Calculated properties

Compound, Case, Theory, Result
gaseous Ir(PF3)⁺, "triplet, cation of: (trifluorophosphine)iridium", ωB97X-D3(BJ), zero-point vibrational energy (ZPVE) 0.306 eV; lowest harmonic vibrational frequency 188 cm⁻¹; largest harmonic wavenumber 1021 cm⁻¹
gaseous In(SH)2⁺, "singlet, cation of: bis(sulfanyl)indium", ωB97X-D3(BJ), zero-point vibrational energy (ZPVE) 0.503 eV; lowest harmonic vibrational frequency 90 cm⁻¹; largest harmonic wavenumber 2712 cm⁻¹
gaseous SbH2(SiH3), name: dihydrido(silyl)antimony, ωB97X-D3(BJ), zero-point vibrational energy (ZPVE) 1.054 eV; lowest harmonic vibrational frequency 133 cm⁻¹; largest harmonic wavenumber 2257 cm⁻¹
gaseous LaCl3(NHMe2)⁻, "doublet, anion of: trichloro(dimethylamine)lanthanum", ωB97X-D3(BJ), zero-point vibrational energy (ZPVE) 2.652 eV
gaseous Ir(CO)(PH3)⁺, "singlet, cation of: carbonyl(phosphine)iridium", ωB97X-D3(BJ), zero-point vibrational energy (ZPVE) 1.024 eV; lowest harmonic vibrational frequency 82 cm⁻¹; largest harmonic wavenumber 2545 cm⁻¹
gaseous IrBr(CO)2, name: bromodicarbonyliridium, ωB97X-D3(BJ), zero-point vibrational energy (ZPVE) 0.497 eV; lowest harmonic vibrational frequency 16 cm⁻¹; largest harmonic wavenumber 2191 cm⁻¹
gaseous Ta(SiH3)F4⁺, "doublet, rearranged, cation of: tetrafluoro(silyl)tantalum", ωB97X-D3(BJ), zero-point vibrational energy (ZPVE) 0.949 eV
gaseous TiF2Cl⁺, "singlet, cation of: chlorodifluorotitanium", ωB97X-D3(BJ), zero-point vibrational energy (ZPVE) 0.175 eV
gaseous SbS, name: antimony monosulfide, ωB97X-D3(BJ), zero-point vibrational energy (ZPVE) 0.034 eV; harmonic vibrational frequency 544 cm⁻¹
gaseous CoFCl⁻, "triplet, anion of: chlorofluorocobalt", ωB97X-D3(BJ), zero-point vibrational energy (ZPVE) 0.070 eV
gaseous ZnPh⁻, "singlet, anion of: phenylzinc", ωB97X-D3(BJ), zero-point vibrational energy (ZPVE) 2.404 eV
gaseous Ir(iPr-amd)(CO)2⁺, "doublet, cation of: dicarbonyl(N,N'-diisopropylacetamidinato)iridium", ωB97X-D3(BJ), zero-point vibrational energy (ZPVE) 7.156 eV
gaseous Ru(CO)(PMe3)⁻, "doublet, anion of: carbonyl(trimethylphosphine)ruthenium", ωB97X-D3(BJ), zero-point vibrational energy (ZPVE) 3.325 eV
gaseous Rh(thd)(CO)⁻, "doublet, anion of: carbonyl(2,2,6,6-tetramethyl-3,5-heptanedionato)rhodium", ωB97X-D3(BJ), zero-point vibrational energy (ZPVE) 7.900 eV
gaseous Si(SiH3)3, name: tris(silyl)silicon, ωB97X-D3(BJ), zero-point vibrational energy (ZPVE) 2.080 eV
gaseous IrCp(PMe3)⁺, "doublet, cation of: (cyclopentadienyl)(trimethylphosphine)iridium", ωB97X-D3(BJ), zero-point vibrational energy (ZPVE) 5.463 eV
gaseous IrI(CO)2, name: dicarbonyliodoiridium, ωB97X-D3(BJ), zero-point vibrational energy (ZPVE) 0.489 eV; lowest harmonic vibrational frequency 10 cm⁻¹; largest harmonic wavenumber 2189 cm⁻¹
gaseous InCl3(PH3)⁻, "doublet, in loosely held pieces, anion of: trichloro(phosphine)indium", ωB97X-D3(BJ), zero-point vibrational energy (ZPVE) 0.771 eV; lowest harmonic vibrational frequency 18 cm⁻¹; largest harmonic wavenumber 2487 cm⁻¹
gaseous Sr(allyl)⁺, "singlet, cation of: (allyl)strontium", ωB97X-D3(BJ), zero-point vibrational energy (ZPVE) 1.871 eV
gaseous AlCl(NHMe)⁺, "singlet, cation of: chloro(methylamido)aluminium", ωB97X-D3(BJ), zero-point vibrational energy (ZPVE) 1.540 eV; lowest harmonic vibrational frequency 89 cm⁻¹; largest harmonic wavenumber 3595 cm⁻¹
gaseous Mg(NCO)2, name: bis(isocyanato)magnesium, ωB97X-D3(BJ), zero-point vibrational energy (ZPVE) 0.734 eV; lowest harmonic vibrational frequency 29 cm⁻¹; largest harmonic wavenumber 2363 cm⁻¹
gaseous GaCl2(Me-amd), "name: dichloro(N,N'-dimethylacetamidinato)gallium", ωB97X-D3(BJ), zero-point vibrational energy (ZPVE) 3.680 eV
gaseous LaS⁺, "singlet, cation of: lanthanum monosulfide", ωB97X-D3(BJ), zero-point vibrational energy (ZPVE) 0.033 eV; harmonic vibrational frequency 539 cm⁻¹
gaseous Ge(OEt)2, name: diethoxogermanium, ωB97X-D3(BJ), zero-point vibrational energy (ZPVE) 3.858 eV